When platinum ditelluride (PtTe2) (R-3m) is calculated with r2SCAN+rVV10, the D_calc is 9.19 g/cc, the energy above the convex hull of competing phases is 26 meV/atom, the cohesive energy per atom is 4.11 eV per atom and the D(EF) is 0.24 per eV per atom. Experimentally, PtTe2 (moncheite, P-3m1) has a density of 10.16 g/cm³.
We ran DFT (r2SCAN) on TlMg4Te30O65 (R3) (NM calculation) and found that its D_calc is 5.82 g/cc and its cohesive energy per atom is 3.84 eV per atom.
When CsPb30Se30Br (R-3) is calculated with HSEsol, the D_calc is 8.19 g/cc and the energy above the convex hull of competing phases is 29 meV/atom.
We ran DFT (r2SCAN) on AlTaN2 (P63/mmc) and found that its D_calc is 10.41 g/cc, its energy above the convex hull of competing phases is 114 meV/atom and its cohesive energy per atom is 6.66 eV per atom.
When LuIn3 (Pm-3m) is calculated with MS2, the D_calc is 9.30 g/cc and the D(EF) is 0.49 per eV per atom.
When RbCeSnSe4 (P4/nbm) is calculated with DFT (r2SCAN), the D_calc is 4.83 g/cc, the energy above the convex hull of competing phases is 65 meV/atom and the cohesive energy per atom is 3.88 eV per atom.
When Sn2Ir3O10 (Cmmm) is calculated with DFT (r2SCAN), the D_calc is 9.63 g/cc, the energy above the convex hull of competing phases is 34 meV/atom, the cohesive energy per atom is 5.04 eV per atom and the D(EF) is 0.29 per eV per atom.
We ran r2SCAN+rVV10 on PtRuSbTe3 (P21) and found that its D_calc is 9.73 g/cc, its energy above the convex hull of competing phases is 86 meV/atom, its cohesive energy per atom is 4.21 eV per atom and its D(EF) is 0.38 per eV per atom.
We ran r2SCAN+rVV10 on V4S7 (C2/m) and found that its D_calc is 3.63 g/cc, its energy above the convex hull of competing phases is 41 meV/atom, its cohesive energy per atom is 4.87 eV per atom and its D(EF) is 0.18 per eV per atom.
We ran DFT (r2SCAN) on CdTi2O5 (Cmcm) and found that its D_calc is 4.81 g/cc, its energy above the convex hull of competing phases is 50 meV/atom and its cohesive energy per atom is 5.87 eV per atom.
We ran DFT (r2SCAN) on CrAlB4 (P6/mmm) and found that its D_calc is 4.10 g/cc, its energy above the convex hull of competing phases is 64 meV/atom, its cohesive energy per atom is 5.47 eV per atom and its D(EF) is 0.29 per eV per atom.
We ran r2SCAN+rVV10 on silicon ditelluride (SiTe2) (I41/acd) (NM calculation) and found that its D_calc is 4.61 g/cc and its cohesive energy per atom is 3.34 eV per atom. In the lab, SiTe2 (phase not stated) shows a density of 4.39 g/cm³.
We ran DFT (r2SCAN) on ordered CsPt2Ge1.5Si0.5 (Cmcm) and found that its D_calc is 8.19 g/cc, its energy above the convex hull of competing phases is 23 meV/atom, its cohesive energy per atom is 4.57 eV per atom and its D(EF) is 0.25 per eV per atom.
When HfZrTiSi4SbSe (Amm2) is calculated with DFT (r2SCAN), the D_calc is 6.61 g/cc, the energy above the convex hull of competing phases is 16 meV/atom, the cohesive energy per atom is 5.26 eV per atom and the D(EF) is 0.19 per eV per atom.
When TaW3B4 (Imm2) is calculated with DFT (r2SCAN), the D_calc is 15.29 g/cc, the energy above the convex hull of competing phases is 1 meV/atom, the cohesive energy per atom is 7.57 eV per atom and the D(EF) is 0.30 per eV per atom.
When Ni20Pt9 (P-3) is calculated with DFT (r2SCAN), the D_calc is 13.84 g/cc, the energy above the convex hull of competing phases is 130 meV/atom, the cohesive energy per atom is 4.94 eV per atom and the D(EF) is 1.20 per eV per atom.
When Lu3Mg2GaHf2O12 (I41/acd) is calculated with DFT (r2SCAN), the D_calc is 8.14 g/cc, the energy above the convex hull of competing phases is 63 meV/atom and the cohesive energy per atom is 6.71 eV per atom.
When D024 HfPt3 (P63/mmc) is calculated with DFT (r2SCAN), the D_calc is 19.71 g/cc, the energy above the convex hull of competing phases is -148 meV/atom, the cohesive energy per atom is 7.00 eV per atom and the D(EF) is 0.09 per eV per atom.
We ran r2SCAN+rVV10 on copper monotelluride (CuTe) (P63mc) and found that its D_calc is 6.51 g/cc, its energy above the convex hull of competing phases is 52 meV/atom, its cohesive energy per atom is 3.34 eV per atom and its D(EF) is 0.64 per eV per atom. Experimentally, CuTe (Pmmn) has a cohesive energy of 578 kJ/mol, or 3 eV per atom (heats of formation). Experimentally, CuTe (orthorhombic, Pmmn) has a density of 7.09 g/cm³ (298 K).
We ran r2SCAN+rVV10 on Pb15TiO17 (Pmm2) and found that its D_calc is 9.25 g/cc, its energy above the convex hull of competing phases is 5 meV/atom and its cohesive energy per atom is 4.49 eV per atom.
We ran r2SCAN+D4 on rhombohedral germanium selenide and found that its D_calc is 5.42 g/cc. Measurements on GeSe (Pnma) find a density of 5.6 g/cm³.
We ran DFT (r2SCAN) on BaSr2Sc6Zr6Sb6S3 (Immm) and found that its D_calc is 5.53 g/cc, its energy above the convex hull of competing phases is 47 meV/atom, its cohesive energy per atom is 4.87 eV per atom and its D(EF) is 0.66 per eV per atom.
When CdBe3Se4 (P21) is calculated with r2SCAN+rVV10, the D_calc is 4.88 g/cc and the cohesive energy per atom is 3.84 eV per atom.
We ran DFT (r2SCAN) on KMgZrF7 (Cmcm) and found that its D_calc is 3.48 g/cc, its energy above the convex hull of competing phases is 16 meV/atom and its cohesive energy per atom is 5.25 eV per atom.